When an inhibitor layer of pivalic acid (bound by tBuCOOH + NH2* → C5H9O2* + NH3) on a-Si3N4 with 4.3 NH2/nm² and 4.3 NH/nm² (0.9 molecules per nm² in a 1.16 nm² surface cell) is calculated with r²SCAN+rVV10 (remark: one patch of a glass that a learned potential made; the slab has a lower form), the highest occupied level of the slab (relative to vacuum) is -4.62 eV and the lowest unoccupied level of the slab (relative to vacuum) is -0.74 eV.
We ran r2SCAN on interstitial Zn in InGaZnO4 [P2/m] (Ga and Zn ordered in rows, charge +2, on the In site with 6 O at 2.17 to 2.23 Å, atom: In with 4 O at 2.05 to 2.12 Å, 3 Zn at 2.47 to 2.95 Å and 1 Ga at 2.95 Å, part of the defect) (remark: metastable, as the same atoms form a lower defect) and found that its Bader charge of In (ground state) is 1.78 e.
We ran RPBE//rev-vdW-DF2 on CNH* → CN* + H* on Mo(321) (remark: not checked against measurements) and found that its reaction energy (each species adsorbed separately) is -0.77 eV.
We ran HSE06 + Boltzmann transport with a constant mean free path on Lu3Os [Pnma] (r2SCAN structure, axes c < a < b) (remark: the same calculation in r2SCAN missed its lab check) and found that its apparent carrier density from the size of the mean Hall coefficient at 295 K is 0.699 ×10²² cm⁻³ and its Hall mobility at 295 K per nm of mean free path is 2.50 cm²/(V s).
When the fcc Cu(111) / Nb-terminated A15 Nb3Al(001) junction (written bottom/top, 15:3 surface unit cells matched, mismatch strain up to 1.7%, each crystal twisted by 16° from the previous one (close-packed rows)) is calculated with r²SCAN + Landauer transport (remark: this method missed its lab check on sharp joins of pure metals; an idealized interface; may not be converged), the specific resistance is 1.29 fΩ m², the mean electron reflection probability (incident from the lower Cu) is 61.5 %, the mean electron reflection probability (incident from the upper Nb3Al) is 49.5 % and the Landauer conductance per area is 0.4296 ×10¹⁵ S/m².
We ran PBEsol on interstitial B at the Σ7 (321)[-111] symmetric tilt grain boundary in bcc W (one B atom per 0.38 nm² of boundary, pulled along its normal at 0 K with the lateral lattice held, 60-site bicrystal 5.5 Å across at its narrowest with boundaries 13 Å apart, strain counted from the clean bicrystal's length, tension positive) and found that its normal stress (at 0% strain) is -4.1 GPa, its normal stress (at 3% strain) is 9.0 GPa, its normal stress (at 6% strain) is 19.6 GPa, its normal stress (at 9% strain) is 28.0 GPa, its normal stress (at 12% strain) is 34.5 GPa and its normal stress (at 15% strain) is 38.5 GPa.
We ran B2GP-PLYP-D3(BJ)//ωB97X-D3(BJ) on gaseous FeI(CO)2 (name: dicarbonyliodoiron) and found that its electronic energy of the doublet relative to the quartet is -0.01 eV.
We ran optB86b-vdW on a bilayer of α-In2Se3-type Ga2S3 (fourfold side down) in AbBcA AcCbA stacking (sites lettered from the bottom, anions in capitals) (remark: not checked against measurements; sensitive to the choice of valence shells) and found that its energy relative to AbBcA BaAcB stacking is 72.05 meV per unit cell and its interlayer spacing between the facing atomic planes is 3.737 Å.
We ran ωB97M-V//ωB97X-D3(BJ) on the dissociation of rearranged GaH3(C2H4)⁺ into GaH2(C2H4) and H⁺ in the gas phase (remark: not checked against measurements) and found that its dissociation energy at 0 K is 8.48 eV.
We ran r²SCAN ΔSCF on a hydroxyl's O at interstitial H (charge -1; with two electrons trapped on metals) in a-InGaZnO (In:Ga:Zn = 2:1:2) (remark: a learned potential made the glass; most sites may ionize in a larger cell; some sites aren't minima in HSE06; most sites include a lasting rearrangement of the glass; most sites are probably less stable than at charge +1) and found that its scatter (1σ) of the core-level O 1s binding-energy shift (over 16 sites) is 0.47 eV.
We ran LDA on non-polar orthorhombic (Pbcn) HfO2 with Zr on 25% of the cation sites, with the dopants filling adjacent cation planes in turn, normal to the polar phase's b axis (Hf24Zr8O64 supercell, zero stress) and found that its shortest edge of the pseudocubic cell is 4.907 Å, its middle edge of the pseudocubic cell is 5.146 Å and its longest edge of the pseudocubic cell is 5.629 Å.
We ran transition-state theory on optB88-vdW//r²SCAN+rVV10 on bis(ethylcyclopentadienyl)ruthenium adsorbed on a full inhibitor layer of hexafluoroacetylacetone (enol) (bound by Hhfac → C5HO2F6* + ½ H2; 2.7 per nm²), less one molecule per cell, on clean copper (111) surface (1.48 nm² surface unit cell, gas-phase pressure of 10 Pa) (remark: not checked against measurements; the inhibitors move aside, over an unknown barrier; with estimated vibrations) and found that its log10 of the equilibrium fractional coverage by the intact molecule, ignoring reactions (250 °C) is -0.7.
We ran ωB97M-V//r²SCAN+rVV10 on the reaction [C4H12NSi]* + Ru(dmbd)(CO)3 → [C4H12NSi]Ru(dmbd)(CO)2* + CO (Ru(dmbd)(CO)3 = tricarbonyl(2,3-dimethylbutadiene)ruthenium) at a full inhibitor layer of bis(dimethylamino)dimethylsilane (bound by SiMe2(NMe2)2 + H* → SiC4H12N* + C2H7N; 2.1 per nm²), less one molecule per cell, on amorphous SiO2 with 4.1 OH per nm² (1.45 nm² cell) (remark: not checked against measurements; a higher saddle may lie on the way; an unconfirmed saddle; one patch of a glass that a learned potential made; the reference layer relaxed to a lower form; the slab has a lower form) and found that its transition-state energy (relative to the separated reactants) is 1.19 eV and its activation barrier (from the adsorbed state) is 1.95 eV.
When migration of the Sn_La–V_La pair in A-type lanthanum oxide (path: the lowest for long-range travel within one plane, charge -2) is calculated with HSE06 (remark: not checked against measurements), the migration barrier is 1.39 eV.
We ran r²SCAN with semicore states on a Zn atom (bonded to 4 O at 1.90 to 2.01 Å) in amorphous In-Zn oxide (In:Zn = 1:5) (defect-free, quenched sample 2) (remark: such values missed their lab check; a learned potential made the glass) and found that its quadrupole coupling C_Q of ⁶⁷Zn is -23.0 MHz.
When gaseous Sc(MeCp)2 (name: bis(methylcyclopentadienyl)scandium) is calculated with ωB97X-D3(BJ), the Hirshfeld charge on the Sc atom is 0.33 e, the Hirshfeld charge on each methylcyclopentadienyl ligand is -0.17 e, the Hirshfeld spin population on the Sc atom is 0.76 and the Hirshfeld spin population on each methylcyclopentadienyl ligand is 0.12.
When W-substituted SnO2 (P42/mnm, Sn-site dopant fraction x = 6.25%, N_W = 1.7×10²¹ cm⁻³) (periodic dopants in the neutral charge state, lattice vectors of the r2SCAN-relaxed undoped host, spin-orbit effects omitted) is calculated with LAK on r²SCAN geometries (remark: not checked against measurements; dopant states pin the Fermi level, so the carrier count is an estimate), the shift of the valence band edge on doping (aligned at the host's cores) is -0.019 eV, the spectral weight kept by the valence band edge is 100 %, the share of the valence band edge on W is 0.0 %, the spin splitting of the valence band edge (minority minus majority) is 0.006 eV, the shift of the conduction band edge on doping (aligned at the host's cores) is 0.162 eV and the spectral weight kept by the conduction band edge is 91 %.
We ran r2SCAN on interstitial H in amorphous In-Ga-Zn oxide (In:Ga:Zn = 2:3:1) (charge +1, as a hydroxyl whose O is bonded to In at 2.18 Å, In at 2.35 Å, In at 2.36 Å, with the next O 2.1 Å from H) (remark: a learned potential made the glass; this method's wavenumbers just missed their lab check) and found that its harmonic O-H stretch wavenumber is 3586 cm-1, its O-H bond length is 0.974 Å and its Bader charge of H is 0.59 e.
We ran CCSD(T) with measured sublimation enthalpies on the reaction Rh(acac)(CO)2(g) + 3 N2H4(g) → Rh(s) + 4 CO(g) + 7/2 H2(g) + 3 N2(g) + 3 CH4(g) (acac: acetylacetonate) and found that its reaction enthalpy at 298 K is -3.31 eV.
We ran HSE06//r²SCAN+rVV10 on hydroxylated monoclinic ZrO2(-111), with 4.5 bridging OH per nm², after adsorbing 4.5 HF per nm² (1.33 nm² cell) (remark: a rebuilt layer, which a real surface needn't reach) and found that its shift of the vacuum level from the unmodified surface (against the potential deep in the slab) is 0.74 eV.
We ran rev-vdW-DF2 with HSE06 band edges on N_i in t-tellurium (using elemental reference phases for the atomic chemical potentials) (remark: an unsure finite-size correction; a lower state may be missing; not checked against measurements) and found that its formation energy with Fermi level in mid gap is 2.82 eV and its most stable charge with Fermi level in mid gap is -1 e.
When the aqueous cleavage of the Si-Si bond of Si(OH)-Si under the dimer of a nine-atom cage cut from Si(100) and capped with H (a cluster model of silicon) by F⁻ (3 further explicit waters, etchant at 1 mol/L, associative path) is calculated with r²SCAN-D4/SMD//B3LYP-D4 (remark: this method missed its lab check), the Gibbs energy of the product complex relative to the separated reactants (25 °C) is -55.9 kJ/mol.
We ran transition-state theory on HSE06-D3(BJ)//r²SCAN+rVV10 on the reaction OH* + AcOH → OAc* + H2O (AcOH = acetic acid) on a-TiO2 slab with 4.1 surface OH per nm² (1.46 nm² surface unit cell, gas-phase pressure of 10 Pa) (remark: r2SCAN+rVV10 missed its lab check on sticking probabilities; one patch of a glass that a learned potential made) and found that its Arrhenius activation energy of the reaction from the adsorbed state (250 °C) is 0.20 eV, its log10 of the rate constant of the reaction from the adsorbed state in s⁻¹ (250 °C) is 10.7, its log10 of the reverse rate constant in s⁻¹ (250 °C) is 12.8 and its log10 of the reaction probability per collision (250 °C) is 0.0.
When an antiparallel bilayer of boron phosphide on WS2 in AbA Ba stacking (sites lettered from the bottom, anions in capitals, strained to a common lattice) is calculated with rev-vdW-DF2 (remark: not checked against measurements; sensitive to the choice of valence shells), the interlayer spacing between the facing atomic planes is 3.470 Å.
We ran harmonic transition-state theory on rev-vdW-DF2 on the reaction SiCH3* + H* → CH4* + Si* on Si-terminated C54-TiSi2(111) (remark: this method missed its lab check on barriers) and found that its log10 of the forward rate constant in s⁻¹ (200 °C, per site at unit coverages) is -9.3, its log10 of the forward rate constant in s⁻¹ (300 °C, per site at unit coverages) is -5.3 and its log10 of the forward rate constant in s⁻¹ (400 °C, per site at unit coverages) is -2.5.
When Au on Ta's site in amorphous Ta50C25N25 (mean over sites) is calculated with r2SCAN (remark: a learned potential made the glass), the Bader charge of Au is -0.46 e, the Bader volume of Au is 19.6 Å³, the magnetic moment of Au is 0.0 μB and the distance from Au to its nearest atom is 2.22 Å.
When a freestanding 1.21-nm-thick (110)-oriented thin film of NiAl (nickel monoaluminide) [Pm-3m] (6 ML thick) is calculated with PBEsol on rescaled r²SCAN geometries, the density of states at the Fermi level is 0.442 states/(eV atom).
When an O vacancy near the interface of amorphous HfO2 on amorphous InGaZn4O7 (0.6 Å into the amorphous InGaZn4O7 from interface 1, at a site bonded to 1 Ga + 1 Hf + 1 Zn) is calculated with HISS (remark: one site in one model; shallow levels aren't counted; a nearby site is lower; a lower state of another sort isn't counted; includes a wider rearrangement of the stack; a lower structure may be missing), the stable charge across the gap of amorphous InGaZn4O7 is 2 e.
We ran r2SCAN on a freestanding NW (wire axis ∥ [10-10], D = 0.57 nm) of TaN (tantalum nitride) [P-6m2] (12 atoms per unit cell, composition Ta6N6) (remark: not checked against measurements; magnetic here, unlike the bulk, perhaps spuriously; not relaxed again in its lowest spin state) and found that its excess energy over the bulk crystal (0 K) is 1.633 eV/atom and its excess energy per nominal surface area (0 K) is 3.45 J/m².
We ran ωB97M-V//ωB97X-D3(BJ) on gaseous SnMe3(OCH2CF3) (name: trimethyl(2,2,2-trifluoroethoxo)tin) (remark: the ion is at best metastable) and found that its Sn 5p share of the extra electron's orbital in the relaxed anion is 41 %, its Sn 5s share of the extra electron's orbital in the relaxed anion is 19 %, its C 2p share of the extra electron's orbital in the relaxed anion is 14 %, its O 2p share of the extra electron's orbital in the relaxed anion is 10 %, its H 1s share of the extra electron's orbital in the relaxed anion is 6 % and its share of the extra electron's orbital in the relaxed anion that lies outside the free atoms' occupied shells is 5 %.
When the gas-phase reaction TaF4(OiPr) → TaF4(OH) + propene is calculated with r²SCAN-D4//PBE0-D3(BJ) (remark: not checked against measurements), the reaction enthalpy at 298 K is 82.5 kJ/mol.
We ran ωB97M-V//ωB97X-D3(BJ) on the gas-phase dissociation Rh(NMe2) → Rh + NMe2 (remark: not checked against measurements; a ground state's spin is unsure; an atom's spin-orbit lowering may be too small) and found that its bond dissociation energy at 0 K is 2.30 eV.